germanium(IV) sulfide [P42/nmc], at 3 GPa | HSE06+D3 | mean electron effective mass: 0.24 m_e
MgCdZn2O4 [R3m], +2% biaxial strain in the (11-20) plane | LDA | mean electron effective mass: 0.15 m_e
ScGe2BiTe5 [P3m1], -3% biaxial strain in the (0001) plane | rev-vdW-DF2 (remark: doubtful: two programs disagree under rev-vdW-DF2) | mean electron effective mass: 0.92 m_e
OsO2F4 [P61], +1.5% biaxial strain in the (0001) plane, other dimensions held | LDA | mean electron effective mass: 2.74 m_e
Sr2Ge3O8 [C2/m] | HSE06 | mean electron effective mass: 0.37 m_e
InB2N3 [P63/m], at 3 GPa | HSE06 | mean electron effective mass: 0.28 m_e
Sr2SOCl2 [C2] | HSE06+D3 | mean electron effective mass: 0.81 m_e
Mg3Cd2ZnSe6 [P3m1] | GLLB-SC | mean electron effective mass: 0.17 m_e
BaHfBi2O8 [C2/m] | LDA | mean electron effective mass: 0.29 m_e
Sr2Y2O5 [P4/mmm] | MS2 | mean electron effective mass: 0.38 m_e
boron nitride [P-6m2] | rev-vdW-DF2 (remark: doubtful: the k-points may have missed a band edge, or a crossing of bands) | mean electron effective mass: 0.85 m_e
zirconium molybdate [P-3m1], at 1.5 GPa | rev-vdW-DF2 (remark: doubtful) | mean electron effective mass: 0.86 m_e
NaTlMnH6 [F-43m] | TASK (remark: not the ground state) | mean electron effective mass: 0.54 m_e
chalcopyrite silver aluminium sulfide, +4.5% shear strain between [110] and [001] | HSE06 | mean electron effective mass: 0.24 m_e
C6F4Br2 [P21/c], on the lattice of C6F4I2 | r²SCAN+D3(BJ) | mean electron effective mass: 0.72 m_e
Li7TaO6 [R3] | r2SCAN (remark: doubtful: two programs disagree under PBEsol) | mean electron effective mass: 2.67 m_e
PbCd2SeTe2 [P3m1], at 0.5 GPa | SCAN+rVV10 (remark: doubtful) | mean electron effective mass: 0.20 m_e
ordered Cd0.6Zn0.4S0.2Te0.8 [Cm], at 3 GPa | LDA | mean electron effective mass: 0.07 m_e
Cs2LiNF6 [Fm-3m], at 3 GPa | PBEsol | mean electron effective mass: 1.81 m_e
MgBe3Se4 [P-43m] | HSE06 | mean electron effective mass: 0.39 m_e
C6NH6Br3 [P21/m], -2% biaxial strain in the (001) plane | r²SCAN+D3(BJ) (remark: doubtful) | mean electron effective mass: 2.43 m_e
C10H5ClO3 [P-1], at 4 GPa | r²SCAN+D3(BJ)-ATM | mean electron effective mass: 2.92 m_e
stannite CuMn2InSe4, -1% uniaxial strain along [110] | r2SCAN | mean electron effective mass: 0.23 m_e
CuAl3P2Te2 [P-4m2] | PBEsol+U+SOC | mean electron effective mass: 0.40 m_e
CuCNO [P63mc] | PBEsol | mean electron effective mass: 0.63 m_e
SnPt2S3Se3 [P3m1] | rVV10 (remark: doubtful: the gap is so narrow that the bands may be inverted) | mean electron effective mass: 0.47 m_e
orthorhombic tridymite (SiO2) [C2221], +2% uniaxial strain along [100] | WC | mean electron effective mass: 1.44 m_e; vs measured: SiO2 (amorphous): electron mass 0.5 m_e (film, tunnelling effective mass, thermally grown thin oxide, Fowler-Nordheim tunnelling)
TiVHf2S8 [P-3m1] | HSE06+D3(BJ) (remark: doubtful: the gap is so narrow that the bands may be inverted) | mean electron effective mass: 0.11 m_e
ordered In0.25Al0.75Sb0.25As0.75 [P3m1] | AM05 | mean electron effective mass: 0.08 m_e
AgGaTe2 [I-42d], +1.5% biaxial strain in the (001) plane | MS-PBEl | mean electron effective mass: 0.05 m_e
BeSc2SiN4 [I-42m] | mBJ | mean electron effective mass: 0.63 m_e
WTeO6 [Cmmm], -1.6% biaxial strain in the (100) plane | r2SCAN | mean electron effective mass: 0.41 m_e